formula  space group  system  functional  remark  theoretical surface band gap [eV]
calcium nickel oxide Ca2Ni3O8  C2/m  (310) face, O-terminated, with O and Ni beneath  r2SCAN+U  -  0.30
lithium oxide Li2O2  C2/m  (20-1) face, Li-terminated, with O beneath  DFT-r2SCAN  -  3.28
(210)-oriented PtAsP surface  P213  P-terminated, with P and 2 Pt beneath  DFT-r2SCAN  -  0.00
CuZn2(AsO4)2  P-1  (001) surface, ending in O over O and Zn  DFT-r2SCAN  -  1.81
TiSiO4  F-43m  (110) surface, ending in O over TiSiO2  DFT-r2SCAN  -  3.49
MnC2O4·2H2O  C2/c  (100) surface, ending in H over O  r2SCAN+U+rVV10  -  2.56
(102)-oriented AgBSe2 surface  I-42d  Se-terminated, with Ag2B2Se2 beneath  DFT-r2SCAN  -  1.44
(100)-oriented Pr4Na2O2Cl9 surface  P21/m  terminated by 4 Cl, with 2 Na beneath  DFT-r2SCAN  4f levels left out  0.91
(110)-oriented MgAg2GeS4 surface  Pmn21  Mg-terminated, with S beneath  DFT-r2SCAN  -  1.53
Cs3(HSeO4)(SeO4)  P21/m  (101) surface, ending in 2 O (out of SeO2) over Cs, Se (out of SeO2) and O  DFT-r2SCAN  -  4.24
Y5Ru2O12  C2/m  (11-2) surface, ending in O over RuO4  DFT-r2SCAN  -  0.78
BaCuF4  Cmc21  (010) surface, ending in F over F and Ba  DFT-r2SCAN  -  1.20